Calculated properties

| formula | case | method | remark | result |
|---|---|---|---|---|
| the reaction SiH2Cl2* → SiH2Cl* + Cl* on Si-terminated NbSi2(10-12) precovered with 3.9 N(CH3)2 per nm² | 1.53 nm² cell | rev-vdW-DF2 | this method missed its lab check on clean surfaces' barriers; the surface itself rearranges; the barrier may be far too high, as the path may not begin at the reactant's lowest pose; the layer rearranges into a higher form than its reference, and a lower one may exist; getting through the layer probably has a higher barrier; the saddle is mainly another motion than the bond's breaking; further bonds break past the saddle | reverse activation barrier from the separately adsorbed products 1.38 eV |
| the reaction CH3CH2I* → CH2CH2I* + H* on Ru(0001) precovered with 2.9 tmm per nm² | 1.02 nm² cell, tmm: trimethylenemethane | rev-vdW-DF2 | this method missed its lab check on clean surfaces' barriers; an adsorbed state may be short-lived; further bonds break past the saddle | reverse activation barrier from the separately adsorbed products 0.29 eV |
| surface step NiCl₂* + Si* → NiCl* + SiCl* on the Si-terminated NiSi₂(111) surface carrying 15.6 preadsorbed Si per nm² | 1.15 nm² cell | optB88-vdW//rev-vdW-DF2 | the same calculation in rev-vdW-DF2 missed its lab check on clean surfaces' barriers; an adsorbed state may be short-lived; the surface itself rearranges; a lower path, on which other bonds change too, may exist; the path may rise further; only an estimate, as no saddle converged | reverse activation barrier from the separately adsorbed products 1.22 eV |
| SiH₂Cl₂(ad) → SiHCl₂(ad) + H(ad) on RuSi(110) (CsCl prototype, Ru/Si-terminated) with TMM precoverage 2.1 nm⁻² | 0.97 nm² cell, tmm: trimethylenemethane | optB88-vdW//rev-vdW-DF2 | the same calculation in rev-vdW-DF2 missed its lab check on clean surfaces' barriers; the surface itself rearranges; the layer rearranges into a higher form than its reference, and a lower one may exist | reverse activation barrier from the separately adsorbed products 0.77 eV; ETS relative to the gas-phase reactant -1.02 eV; transition-state energy relative to that on the clean surface, both referenced to the gas phase 0.21 eV |
| step H₂* + F* → HF* + H* on Rh(111) with a preadsorbed F coverage of 11.9 nm⁻² | 1.01 nm² cell | r2SCAN+rVV10//rev-vdW-DF2 | the same calculation in rev-vdW-DF2 missed its lab check on clean surfaces' barriers; an adsorbed state may be short-lived; the slab's lower magnetic state isn't used | reverse activation barrier from the separately adsorbed products 1.90 eV |
| HCOOH(ads) → CHOH(ads) + O(ads) on Ir(111) at a CO precoverage of 7.8 nm⁻² | 1.03 nm² cell | rev-vdW-DF2 | this method missed its lab check on clean surfaces' barriers; the layer rearranges into a higher form than its reference, and a lower one may exist; the barrier may be too high, as the path starts above the reactants' lowest state | reverse activation barrier from the separately adsorbed products 0.77 eV |